Relaxed structures from a DFT study of H2 adsorbed on Ir(211) precovered with 2.2 (MeCp) per nm²

They can include metastable forms and reference structures, such as a clean host or a free molecule. Learned potentials proposed many of the starting structures, and made any amorphous part.

A slab (C24H30Ir120), relaxed in rev-vdW-DF2 with the first 60 atoms held:
174
Lattice="13.643 0 0 -2.7286 13.3674 0 0 0 25" pbc="T T F"
Ir 6.822 0 6
Ir -0.273 1.337 6
Ir 6.276 2.674 6
Ir -0.819 4.01 6
Ir 5.73 5.347 6
Ir -1.364 6.684 6
Ir 5.184 8.02 6
Ir -1.91 9.357 6
Ir 4.639 10.694 6
Ir -2.456 12.031 6
Ir 2.183 0.446 6.788
Ir 8.732 1.782 6.788
Ir 1.637 3.119 6.788
Ir 8.186 4.456 6.788
Ir 1.091 5.792 6.788
Ir 7.64 7.129 6.788
Ir 0.546 8.466 6.788
Ir 7.094 9.803 6.788
Ir 0 11.139 6.788
Ir 6.549 12.476 6.788
Ir 11.187 0.891 7.575
Ir 4.093 2.228 7.575
Ir 10.642 3.565 7.575
Ir 3.547 4.901 7.575
Ir 10.096 6.238 7.575
Ir 3.002 7.575 7.575
Ir 9.55 8.912 7.575
Ir 2.456 10.248 7.575
Ir 9.004 11.585 7.575
Ir 1.91 12.922 7.575
Ir 0 0 8.363
Ir 6.549 1.337 8.363
Ir -0.546 2.674 8.363
Ir 6.003 4.01 8.363
Ir -1.091 5.347 8.363
Ir 5.457 6.684 8.363
Ir -1.637 8.02 8.363
Ir 4.912 9.357 8.363
Ir -2.183 10.694 8.363
Ir 4.366 12.031 8.363
Ir 9.004 0.446 9.151
Ir 1.91 1.782 9.151
Ir 8.459 3.119 9.151
Ir 1.364 4.456 9.151
Ir 7.913 5.792 9.151
Ir 0.819 7.129 9.151
Ir 7.367 8.466 9.151
Ir 0.273 9.803 9.151
Ir 6.822 11.139 9.151
Ir -0.273 12.476 9.151
Ir 4.366 0.891 9.938
Ir 10.914 2.228 9.938
Ir 3.82 3.565 9.938
Ir 10.369 4.901 9.938
Ir 3.274 6.238 9.938
Ir 9.823 7.575 9.938
Ir 2.729 8.912 9.938
Ir 9.277 10.248 9.938
Ir 2.183 11.585 9.938
Ir 8.732 12.922 9.938
Ir 13.346 1.321 10.722
Ir 6.251 2.669 10.718
Ir 12.795 4.006 10.718
Ir 5.702 5.334 10.709
Ir 12.25 6.687 10.714
Ir 5.155 8.024 10.724
Ir 11.71 9.357 10.724
Ir 4.617 10.693 10.722
Ir 11.165 12.029 10.727
Ir 4.068 13.356 10.732
Ir 8.158 4.445 11.447
Ir 2.168 0.428 11.473
Ir 8.713 1.767 11.451
Ir 1.606 3.109 11.454
Ir 1.062 5.791 11.451
Ir 7.608 7.131 11.457
Ir 0.521 8.47 11.456
Ir 7.069 9.81 11.484
Ir -0.017 11.144 11.478
Ir 6.537 12.462 11.478
Ir 11.193 0.895 12.322
Ir 4.104 2.209 12.273
Ir 10.644 3.56 12.293
Ir 3.54 4.92 12.272
Ir 10.094 6.221 12.273
Ir 3.004 7.581 12.296
Ir 9.561 8.928 12.271
Ir 2.465 10.25 12.325
Ir 9.006 11.592 12.284
Ir 1.913 12.913 12.285
Ir 0.012 0 13.129
Ir 6.548 1.333 13.13
Ir 13.092 2.675 13.102
Ir 5.991 4.009 13.145
Ir 12.541 5.348 13.103
Ir 5.454 6.665 13.09
Ir 4.912 9.369 13.104
Ir -2.17 10.699 13.125
Ir 4.381 12.033 13.137
Ir 11.997 8.022 13.153
Ir 8.39 3.115 13.743
Ir 8.969 0.461 13.762
Ir 1.87 1.806 13.753
Ir 1.335 4.449 13.777
Ir 7.881 5.789 13.767
Ir 0.761 7.112 13.751
Ir 7.338 8.429 13.773
Ir 0.248 9.771 13.766
Ir 6.775 11.116 13.941
Ir -0.331 12.482 13.925
Ir 3.721 3.553 14.484
Ir 9.726 7.543 14.486
Ir 9.227 10.186 14.544
Ir 4.273 0.931 14.564
Ir 10.825 2.236 14.59
Ir 10.275 4.921 14.59
Ir 3.203 6.184 14.593
Ir 2.676 8.872 14.59
Ir 2.111 11.564 14.559
Ir 8.668 12.919 14.552
H 6.329 8.158 15.841
H 0.227 4.27 15.98
C 7.071 11.153 16.129
C -0.088 12.551 16.105
C 3.254 0.525 16.418
C 8.19 10.188 16.405
C 1.004 11.562 16.388
C 7.693 12.492 16.398
H 1.468 1.725 16.524
C 9.916 2.706 16.51
C 9.61 4.166 16.514
C 2.354 6.653 16.543
C 2.151 8.132 16.548
H -1.083 12.36 16.527
C 4.671 0.344 16.644
H -1.056 7.724 16.576
C 3.467 8.734 16.631
H 6.083 10.949 16.564
C 9.426 10.89 16.64
C 2.238 12.268 16.638
C 9.114 12.335 16.615
C 11.348 2.571 16.688
C 10.862 4.866 16.706
C 3.769 6.406 16.695
C 4.444 7.668 16.694
H 9.176 1.972 16.832
C 11.916 3.892 16.765
H 8.636 4.553 16.815
C 5.89 7.85 16.834
H 8.025 9.185 16.793
H 0.778 10.564 16.761
H 7.101 13.321 16.786
H 1.581 5.961 16.862
H 1.24 8.573 16.95
H -2.089 10.586 16.896
C -0.302 4.195 16.969
H 4.233 5.485 17.049
H 3.688 9.738 16.995
C 2.411 1.579 17.078
H 11.867 1.696 17.077
H 2.927 2.551 17.124
H 10.979 5.886 17.068
H 6.405 6.924 17.125
H 9.761 13.057 17.119
H 5.308 1.071 17.151
H 3.109 11.857 17.151
H -0.977 7.711 17.329
H 10.544 9.223 17.4
C 10.601 10.32 17.378
H 0.209 3.404 17.535
H -0.178 5.161 17.477
H 6.122 8.661 17.541
H 2.162 1.261 18.11
H 10.624 10.697 18.417

A slab (C24H30Ir120), relaxed in rev-vdW-DF2 with the first 60 atoms held:
174
Lattice="13.643 0 0 -2.7286 13.3674 0 0 0 25" pbc="T T F"
Ir 6.822 0 6
Ir -0.273 1.337 6
Ir 6.276 2.674 6
Ir -0.819 4.01 6
Ir 5.73 5.347 6
Ir -1.364 6.684 6
Ir 5.184 8.02 6
Ir -1.91 9.357 6
Ir 4.639 10.694 6
Ir -2.456 12.031 6
Ir 2.183 0.446 6.788
Ir 8.732 1.782 6.788
Ir 1.637 3.119 6.788
Ir 8.186 4.456 6.788
Ir 1.091 5.792 6.788
Ir 7.64 7.129 6.788
Ir 0.546 8.466 6.788
Ir 7.094 9.803 6.788
Ir 0 11.139 6.788
Ir 6.549 12.476 6.788
Ir 11.187 0.891 7.575
Ir 4.093 2.228 7.575
Ir 10.642 3.565 7.575
Ir 3.547 4.901 7.575
Ir 10.096 6.238 7.575
Ir 3.002 7.575 7.575
Ir 9.55 8.912 7.575
Ir 2.456 10.248 7.575
Ir 9.004 11.585 7.575
Ir 1.91 12.922 7.575
Ir 0 0 8.363
Ir 6.549 1.337 8.363
Ir -0.546 2.674 8.363
Ir 6.003 4.01 8.363
Ir -1.091 5.347 8.363
Ir 5.457 6.684 8.363
Ir -1.637 8.02 8.363
Ir 4.912 9.357 8.363
Ir -2.183 10.694 8.363
Ir 4.366 12.031 8.363
Ir 9.004 0.446 9.151
Ir 1.91 1.782 9.151
Ir 8.459 3.119 9.151
Ir 1.364 4.456 9.151
Ir 7.913 5.792 9.151
Ir 0.819 7.129 9.151
Ir 7.367 8.466 9.151
Ir 0.273 9.803 9.151
Ir 6.822 11.139 9.151
Ir -0.273 12.476 9.151
Ir 4.366 0.891 9.938
Ir 10.914 2.228 9.938
Ir 3.82 3.565 9.938
Ir 10.369 4.901 9.938
Ir 3.274 6.238 9.938
Ir 9.823 7.575 9.938
Ir 2.729 8.912 9.938
Ir 9.277 10.248 9.938
Ir 2.183 11.585 9.938
Ir 8.732 12.922 9.938
Ir 13.343 1.331 10.726
Ir 6.252 2.663 10.72
Ir 12.799 3.998 10.715
Ir 5.702 5.35 10.71
Ir 12.252 6.683 10.722
Ir 5.158 8.016 10.715
Ir 11.708 9.357 10.722
Ir 4.61 10.695 10.726
Ir 11.164 12.022 10.725
Ir 4.07 13.358 10.725
Ir 2.167 0.432 11.456
Ir 8.708 1.767 11.485
Ir 1.619 3.108 11.452
Ir 8.165 4.445 11.454
Ir 1.062 5.79 11.452
Ir 7.614 7.123 11.45
Ir 0.515 8.475 11.485
Ir 7.072 9.802 11.453
Ir -0.022 11.13 11.485
Ir 6.525 12.481 11.476
Ir 11.184 0.898 12.281
Ir 4.1 2.226 12.281
Ir 10.648 3.564 12.313
Ir 3.547 4.885 12.271
Ir 10.103 6.231 12.271
Ir 3.004 7.591 12.267
Ir 9.556 8.88 12.297
Ir 2.454 10.255 12.283
Ir 9.009 11.601 12.282
Ir 1.91 12.938 12.341
Ir 0.001 0.003 13.135
Ir 6.552 1.331 13.096
Ir -0.537 2.67 13.139
Ir 6.005 4.021 13.094
Ir 12.553 5.333 13.101
Ir 5.445 6.694 13.148
Ir 12.003 8.022 13.098
Ir 4.905 9.356 13.117
Ir 11.453 10.69 13.14
Ir 4.369 12.028 13.135
Ir 7.853 5.795 13.749
Ir 1.864 1.775 13.758
Ir 8.422 3.146 13.76
Ir 1.33 4.449 13.775
Ir 0.794 7.08 13.757
Ir 7.334 8.459 13.772
Ir 6.788 11.1 13.759
Ir -0.311 12.496 13.771
Ir 8.95 0.414 13.914
Ir 0.216 9.782 13.922
Ir 3.179 6.202 14.486
Ir 2.651 8.838 14.542
Ir 9.17 10.231 14.49
Ir 10.815 2.222 14.554
Ir 3.776 3.588 14.555
Ir 10.297 4.925 14.557
Ir 2.107 11.566 14.558
Ir 8.662 12.867 14.554
Ir 4.324 0.902 14.655
Ir 9.767 7.613 14.655
C 9.163 0.416 16.091
C 0.458 9.791 16.106
H 6.655 1.936 16.169
H -1.326 7.57 16.189
C 5.574 2.017 16.263
H 6.481 4.767 16.308
C 11.341 7.097 16.283
C 9.731 1.775 16.365
C 4.877 3.328 16.377
C 11.162 5.63 16.372
C 1.545 8.791 16.383
C 1.107 11.114 16.391
C 7.575 12.85 16.397
H 8.179 0.167 16.511
H -0.532 9.615 16.545
C 11.141 1.671 16.641
C 3.476 2.997 16.594
C 9.742 5.412 16.584
C 9.119 6.765 16.637
C 2.798 9.463 16.645
C 2.518 10.915 16.625
C 11.508 0.238 16.663
C 4.713 0.967 16.739
C 3.386 1.514 16.657
H 9.097 2.596 16.7
H 0.328 3.505 16.681
H 11.968 4.979 16.711
H 1.325 7.78 16.733
C 10.151 7.772 16.745
H 7.399 11.843 16.78
H 0.523 11.951 16.775
H 2.48 0.983 16.95
C 5.606 4.521 16.933
H 8.081 6.934 16.924
H -0.01 0.235 16.984
H 4.954 5.407 16.953
H 4.92 9.311 16.985
H 10.806 9.801 17.038
H 2.77 3.634 17.128
H 9.315 4.578 17.145
H 3.189 11.611 17.132
H 5.016 0.028 17.194
H 11.734 2.419 17.172
H 4.021 7.808 17.286
H 10.118 12.043 17.31
H 0.293 3.518 17.437
C 3.978 8.902 17.384
H 9.071 9.529 17.364
C 9.999 13.13 17.396
C 10.077 9.089 17.453
H 5.954 4.31 17.961
H 12.66 0.03 18.467
H 10.297 8.954 18.528
H 3.919 9.159 18.458

A slab (C24H30Ir120), relaxed in rev-vdW-DF2 with the first 60 atoms held:
174
Lattice="13.643 0 0 -2.7286 13.3674 0 0 0 25" pbc="T T F"
Ir 6.822 0 6
Ir -0.273 1.337 6
Ir 6.276 2.674 6
Ir -0.819 4.01 6
Ir 5.73 5.347 6
Ir -1.364 6.684 6
Ir 5.184 8.02 6
Ir -1.91 9.357 6
Ir 4.639 10.694 6
Ir -2.456 12.031 6
Ir 2.183 0.446 6.788
Ir 8.732 1.782 6.788
Ir 1.637 3.119 6.788
Ir 8.186 4.456 6.788
Ir 1.091 5.792 6.788
Ir 7.64 7.129 6.788
Ir 0.546 8.466 6.788
Ir 7.094 9.803 6.788
Ir 0 11.139 6.788
Ir 6.549 12.476 6.788
Ir 11.187 0.891 7.575
Ir 4.093 2.228 7.575
Ir 10.642 3.565 7.575
Ir 3.547 4.901 7.575
Ir 10.096 6.238 7.575
Ir 3.002 7.575 7.575
Ir 9.55 8.912 7.575
Ir 2.456 10.248 7.575
Ir 9.004 11.585 7.575
Ir 1.91 12.922 7.575
Ir 0 0 8.363
Ir 6.549 1.337 8.363
Ir -0.546 2.674 8.363
Ir 6.003 4.01 8.363
Ir -1.091 5.347 8.363
Ir 5.457 6.684 8.363
Ir -1.637 8.02 8.363
Ir 4.912 9.357 8.363
Ir -2.183 10.694 8.363
Ir 4.366 12.031 8.363
Ir 9.004 0.446 9.151
Ir 1.91 1.782 9.151
Ir 8.459 3.119 9.151
Ir 1.364 4.456 9.151
Ir 7.913 5.792 9.151
Ir 0.819 7.129 9.151
Ir 7.367 8.466 9.151
Ir 0.273 9.803 9.151
Ir 6.822 11.139 9.151
Ir -0.273 12.476 9.151
Ir 4.366 0.891 9.938
Ir 10.914 2.228 9.938
Ir 3.82 3.565 9.938
Ir 10.369 4.901 9.938
Ir 3.274 6.238 9.938
Ir 9.823 7.575 9.938
Ir 2.729 8.912 9.938
Ir 9.277 10.248 9.938
Ir 2.183 11.585 9.938
Ir 8.732 12.922 9.938
Ir 13.341 1.331 10.71
Ir 6.251 2.662 10.713
Ir 12.796 4.004 10.721
Ir 5.701 5.34 10.717
Ir 12.25 6.688 10.719
Ir 5.154 8.022 10.714
Ir 11.71 9.35 10.72
Ir 4.611 10.687 10.728
Ir 11.161 12.02 10.723
Ir 4.068 13.363 10.719
Ir 7.075 9.8 11.449
Ir 2.157 0.437 11.453
Ir 8.706 1.774 11.452
Ir 1.61 3.12 11.455
Ir 8.16 4.447 11.456
Ir 1.062 5.794 11.461
Ir 7.611 7.12 11.454
Ir 0.52 8.469 11.482
Ir -0.023 11.122 11.479
Ir 6.531 12.474 11.453
Ir 11.186 0.888 12.327
Ir 4.087 2.245 12.276
Ir 10.644 3.554 12.295
Ir 3.551 4.911 12.292
Ir 10.104 6.218 12.283
Ir 3.006 7.579 12.316
Ir 9.549 8.925 12.287
Ir 2.454 10.245 12.283
Ir 9.009 11.591 12.288
Ir 1.925 12.904 12.275
Ir 0.002 0.014 13.114
Ir 6.546 1.327 13.149
Ir -0.543 2.666 13.105
Ir 6 4.005 13.096
Ir 12.542 5.352 13.103
Ir 5.459 6.692 13.087
Ir -1.636 8.017 13.149
Ir 4.925 9.355 13.139
Ir -2.183 10.69 13.109
Ir 4.374 12.032 13.135
Ir 8.399 3.104 13.75
Ir 8.973 0.438 13.777
Ir 1.892 1.78 13.779
Ir 1.317 4.435 13.767
Ir 7.889 5.793 13.782
Ir 0.797 7.1 13.768
Ir 7.346 8.456 13.775
Ir 6.769 11.12 13.754
Ir -0.312 12.506 13.753
Ir 0.214 9.801 13.92
Ir 4.273 0.886 14.49
Ir 9.72 7.548 14.497
Ir 2.659 8.897 14.55
Ir 10.848 2.222 14.584
Ir 3.791 3.533 14.593
Ir 10.274 4.908 14.603
Ir 3.218 6.212 14.591
Ir 9.235 10.208 14.575
Ir 2.08 11.624 14.565
Ir 8.682 12.884 14.571
H 7.035 5.555 15.834
H 0.273 4.233 15.902
C 0.451 9.85 16.103
C 1.567 8.885 16.382
C 10.119 11.007 16.392
C 1.04 11.204 16.418
C 9.76 12.45 16.398
C 10.043 2.646 16.532
C 9.638 4.08 16.532
H -0.533 9.615 16.532
H 11.138 10.655 16.549
H -0.732 12.438 16.499
C 11.491 2.621 16.638
C 3.13 4.018 16.584
C 4.58 3.964 16.619
C 2.752 5.464 16.575
C 2.786 9.618 16.631
C 2.459 11.053 16.645
H 10.495 13.224 16.612
H 1.155 1.491 16.664
C 11.954 3.988 16.707
C 10.83 4.875 16.713
C 5.079 5.316 16.662
C 3.975 6.227 16.65
H 5.721 11.525 16.735
C 8.344 12.53 16.713
H 8.645 4.393 16.834
C 6.478 5.72 16.807
H 1.365 7.883 16.76
C 8.928 10.265 16.76
H 9.372 1.869 16.901
H 5.176 3.107 16.935
C -0.294 4.42 16.854
H 6.192 9.81 16.88
C 7.84 11.186 16.869
H 12.097 1.792 16.999
H 2.487 3.251 17.01
H 1.804 5.816 16.97
H 6.586 6.788 17.04
H 4.072 7.255 16.995
H 10.555 0.021 17.139
H -0.238 5.497 17.058
H 10.879 5.897 17.09
H 3.667 9.229 17.142
H 8.895 9.243 17.135
C 0.192 12.257 17.071
H 0.726 13.217 17.149
C 6.435 10.832 17.207
H 3.073 11.79 17.166
H 1.052 1.441 17.413
H 0.227 3.853 17.641
H 6.991 5.112 17.567
H -0.091 11.926 18.089
H 6.289 10.89 18.303

A slab (C24H30Ir120), relaxed in rev-vdW-DF2 with the first 60 atoms held:
174
Lattice="13.643 0 0 -2.7286 13.3674 0 0 0 25" pbc="T T F"
Ir 6.822 0 6
Ir -0.273 1.337 6
Ir 6.276 2.674 6
Ir -0.819 4.01 6
Ir 5.73 5.347 6
Ir -1.364 6.684 6
Ir 5.184 8.02 6
Ir -1.91 9.357 6
Ir 4.639 10.694 6
Ir -2.456 12.031 6
Ir 2.183 0.446 6.788
Ir 8.732 1.782 6.788
Ir 1.637 3.119 6.788
Ir 8.186 4.456 6.788
Ir 1.091 5.792 6.788
Ir 7.64 7.129 6.788
Ir 0.546 8.466 6.788
Ir 7.094 9.803 6.788
Ir 0 11.139 6.788
Ir 6.549 12.476 6.788
Ir 11.187 0.891 7.575
Ir 4.093 2.228 7.575
Ir 10.642 3.565 7.575
Ir 3.547 4.901 7.575
Ir 10.096 6.238 7.575
Ir 3.002 7.575 7.575
Ir 9.55 8.912 7.575
Ir 2.456 10.248 7.575
Ir 9.004 11.585 7.575
Ir 1.91 12.922 7.575
Ir 0 0 8.363
Ir 6.549 1.337 8.363
Ir -0.546 2.674 8.363
Ir 6.003 4.01 8.363
Ir -1.091 5.347 8.363
Ir 5.457 6.684 8.363
Ir -1.637 8.02 8.363
Ir 4.912 9.357 8.363
Ir -2.183 10.694 8.363
Ir 4.366 12.031 8.363
Ir 9.004 0.446 9.151
Ir 1.91 1.782 9.151
Ir 8.459 3.119 9.151
Ir 1.364 4.456 9.151
Ir 7.913 5.792 9.151
Ir 0.819 7.129 9.151
Ir 7.367 8.466 9.151
Ir 0.273 9.803 9.151
Ir 6.822 11.139 9.151
Ir -0.273 12.476 9.151
Ir 4.366 0.891 9.938
Ir 10.914 2.228 9.938
Ir 3.82 3.565 9.938
Ir 10.369 4.901 9.938
Ir 3.274 6.238 9.938
Ir 9.823 7.575 9.938
Ir 2.729 8.912 9.938
Ir 9.277 10.248 9.938
Ir 2.183 11.585 9.938
Ir 8.732 12.922 9.938
Ir 13.346 1.333 10.713
Ir 6.243 2.679 10.717
Ir 12.802 4.012 10.719
Ir 5.708 5.347 10.72
Ir 12.257 6.682 10.727
Ir 5.161 8.017 10.736
Ir 11.708 9.347 10.734
Ir 4.62 10.685 10.72
Ir 11.159 12.025 10.725
Ir 4.068 13.353 10.719
Ir 2.164 0.438 11.448
Ir 8.696 1.775 11.451
Ir 1.608 3.119 11.455
Ir 8.154 4.466 11.471
Ir 1.071 5.803 11.475
Ir 7.623 7.125 11.481
Ir 0.529 8.454 11.479
Ir 7.079 9.799 11.481
Ir -0.021 11.125 11.456
Ir 6.53 12.451 11.472
Ir 11.195 0.883 12.254
Ir 4.093 2.195 12.293
Ir 10.651 3.579 12.259
Ir 3.551 4.923 12.283
Ir 10.096 6.249 12.283
Ir 3.001 7.586 12.288
Ir 9.563 8.914 12.336
Ir 2.46 10.251 12.32
Ir 9.005 11.579 12.28
Ir 1.913 12.914 12.271
Ir 0.004 0.008 13.129
Ir 6.539 1.337 13.087
Ir 13.086 2.672 13.132
Ir 5.988 4.011 13.138
Ir -1.089 5.354 13.124
Ir 5.456 6.681 13.129
Ir -1.637 8.021 13.137
Ir 4.914 9.363 13.136
Ir -2.18 10.705 13.141
Ir 4.37 12.022 13.104
Ir 8.961 0.465 13.746
Ir 8.425 3.076 13.746
Ir 1.878 1.779 13.77
Ir 1.329 4.418 13.76
Ir 7.325 8.463 13.765
Ir 0.232 9.828 13.765
Ir -0.328 12.484 13.754
Ir 7.85 5.75 13.9
Ir 0.758 7.108 13.912
Ir 6.764 11.135 13.939
Ir 10.821 2.21 14.467
Ir 3.712 3.552 14.488
Ir 10.297 4.826 14.534
Ir 8.646 12.973 14.527
Ir 3.197 6.186 14.566
Ir 9.726 7.537 14.584
Ir 2.634 8.913 14.556
Ir 9.212 10.244 14.571
Ir 2.116 11.616 14.563
Ir 4.319 0.937 14.65
C 8.068 5.656 16.073
C 0.96 7.141 16.086
C 7.04 11.272 16.126
H 6.878 0.914 16.172
C 5.905 0.433 16.274
C 9.17 4.68 16.354
C 2.084 6.193 16.4
C 8.685 6.982 16.381
C 1.54 8.494 16.361
C 8.199 10.366 16.433
C 2.993 12.333 16.368
C 7.594 12.643 16.37
H 7.073 5.439 16.477
H -0.036 6.924 16.492
C 3.682 0.107 16.641
C 2.947 8.373 16.646
H 6.065 11.02 16.565
C 9.4 11.143 16.647
C 1.573 12.119 16.59
C 9.013 12.565 16.617
H 9.691 0.108 16.683
C 4.718 1.11 16.738
H 8.966 3.657 16.676
C 10.402 5.373 16.657
C 10.091 6.821 16.654
C 3.294 6.935 16.675
H 0.907 9.318 16.687
H 3.796 11.679 16.714
H 0.52 2.113 16.757
H 1.893 5.189 16.784
H 8.063 7.773 16.789
H 2.647 0.279 16.936
H 8.033 9.416 16.932
H -2.11 11.198 16.892
H 5.428 3.116 17.029
H 12.519 5.173 17.046
H 5.402 6.959 17.083
H 9.614 13.339 17.098
H 10.71 7.53 17.207
H 3.547 9.113 17.182
H 1.149 11.289 17.156
H 3.673 2.907 17.308
H 11.579 3.697 17.318
H 4.632 5.372 17.328
H 10.807 9.623 17.267
C 10.655 10.707 17.343
C 4.662 2.436 17.431
C 11.557 4.792 17.419
C 4.49 6.454 17.44
H 0.522 2.068 17.512
H 10.618 10.988 18.412
H 4.846 2.307 18.513
H 11.48 5.049 18.491
H 4.376 6.686 18.516
